According to r2SCAN-D4//ωB97X-D3(BJ), the gas-phase dissociative ionization e⁻ + SiMe3(NiPr2) → SiMe3⁺ + NiPr2 + 2 e⁻ (remark: not checked against measurements) has a thermochemical threshold energy at 0 K of 9.83 eV.

At the r2SCAN level, Mg on Zr's site next to interstitial H in monoclinic ZrO2 in P21/c (charge -1, C1 symmetry, atom: the defect's H, with 1 O, 1 Mg and 1 Zr as neighbours) shows a single-atom (Einstein) wavenumber (stiffest axis, with all other atoms held) of 3150 cm-1, a single-atom (Einstein) wavenumber (middle axis, with all other atoms held) of 1104 cm-1 and a single-atom (Einstein) wavenumber (softest axis, with all other atoms held) of 714 cm-1.

At the ωB97M-V/SMD//B3LYP-D4 level, the aqueous cleavage of the Si-Si bond of SiH2(SiH3)-SiH3 (a cluster model of silicon) by acid hydrolysis with H3O⁺ (3 further explicit waters, etchant at 1 mol/L, direct path with no adduct) (remark: this method missed its lab check; probably too high, as the hydronium must stay beside the bond) shows a gas-phase electronic part of the Gibbs energy barrier at 25 °C of 155.7 kJ/mol, a continuum solvation part of the Gibbs energy barrier at 25 °C of -31.5 kJ/mol, a zero-point part of the Gibbs energy barrier at 25 °C of -1.7 kJ/mol, a thermal enthalpy part of the Gibbs energy barrier at 25 °C of -4.1 kJ/mol and an entropic (-TΔS) part of the Gibbs energy barrier at 25 °C of 59.8 kJ/mol.

At the HISS level, an O vacancy near the interface of Al2O3 on Al0.25Ga0.75N(0001) (2.7 Å into the amorphous Al2O3 from interface 1, the Ga face, (0001), of Al0.25Ga0.75N against Al2O3, at a site bonded to 4 Al, Fermi level at the VBM of Al0.25Ga0.75N, against O2 molecules) (remark: one site in one model; includes a wider rearrangement of the stack; not checked against measurements) shows a formation energy (charge 0) of 5.97 eV.

According to rev-vdW-DF2, the reaction SiClF3* → SiClF2* + F* on Si-terminated Mo3Si(110) (remark: not checked against measurements) has a reaction energy (each species adsorbed separately) of -0.75 eV.

According to RPBE//r2SCAN+rVV10, initially bare Si(100), with buckled dimers (p(2×2)), after adsorbing 8.5 F per nm² (1.18 nm² cell) (remark: a rebuilt layer, which a real surface needn't reach; r2SCAN+rVV10 missed its lab check on level shifts) has a shift of the vacuum level from the unmodified surface (against the potential deep in the slab) of 1.19 eV.

According to PBEsol + Landauer transport, Mn at a (10-13)[1-210] STGB in hcp Ru (sitting substitutionally on Ru positions, solute excess counted as 2.25 solute atoms per nm²) (remark: the same calculation in r2SCAN missed its lab check on pure metals' clean boundaries; the functionals differ widely on the added resistance; what a magnetic solute adds depends strongly on the functional; may not be converged) has a specific resistance added to the clean boundary's of 0.039 fΩ m², a specific resistance of 0.359 fΩ m², a mean electron reflection probability of 38.6 % and a Landauer conductance per area of 1.073 ×10¹⁵ S/m².

At the LAK on r2SCAN geometries level, an O atom (bonded to 1 In and 2 Ga; 2.82 Å from the defect) at interstitial H (charge +1; as a hydroxyl; nearest metals Ga at 2.5 Å, Ga at 2.6 Å, Ga at 2.6 Å, In at 2.8 Å and In at 2.9 Å) in indium gallium oxide (amorphous, 2 In per 1 Ga) (remark: such values missed their lab check; a learned potential made the glass) shows a quadrupole coupling C_Q of ¹⁷O of 4.21 MHz.

At the PBEsol level, Sb migration by the interstitial mechanism in diamond-cubic Ge in Fd-3m (path: the lowest for long-range travel, charge +1) (remark: a rival form or path lies close; the same calculation in r2SCAN missed its lab check) shows a lowest principal value of the saddle's elastic dipole less the ground state's orientation average (positive if it expands the crystal) of -4.3 eV, a middle principal value of the saddle's elastic dipole less the ground state's orientation average (positive if it expands the crystal) of -2.0 eV and a highest principal value of the saddle's elastic dipole less the ground state's orientation average (positive if it expands the crystal) of 10.5 eV.

According to HSE06, F on O's site next to interstitial F in InGaZnO4 in P2/m (Ga and Zn ordered in rows, charge +1, spin 1/2, on the O site with 2 Ga and 2 Zn at a mean 1.99 Å, about C1 symmetry, nucleus: In with 6 O at 2.16 to 2.23 Å, 5.15 Å from the atom with the most spin) (remark: the isotropic part lacks core polarization) has a principal ¹¹⁵In hyperfine value (smallest in size) of -8.45 MHz, a principal ¹¹⁵In hyperfine value (middle in size) of -8.82 MHz and a principal ¹¹⁵In hyperfine value (largest in size) of -9.22 MHz.

According to PBE0-D3(BJ)//ωB97X-D3(BJ), the gas-phase reaction MoO2Br2 + SiF(OSiH3)3 → MoO2BrF + SiBr(OSiH3)3 (second reactant: a molecular model of a fluoride; surface modeled: silica) (remark: not checked against measurements) has a reaction enthalpy at 298 K of 63.6 kJ/mol.

At the rev-vdW-DF2//r2SCAN+rVV10 level, the reaction O-H* + Hf(OtBu)4 → O-Hf(OtBu)3* + tBuOH (Hf(OtBu)4 = tetrakis(tert-butoxo)hafnium) at a full inhibitor layer of trimethoxy(propyl)silane (bound by Si(nPr)(OMe)3 + H* → SiC5H13O2* + CH4O; 2.8 per nm²) on a-SiO2 with a surface OH coverage of 4.1 per nm² (surface cell area 1.45 nm²) (remark: not checked against measurements; from a constrained structure, not a true saddle; one patch of a glass that a learned potential made; the slab has a lower form) shows a transition-state energy (relative to the separated reactants) of 4.27 eV and an activation barrier (from the adsorbed state) of 5.06 eV.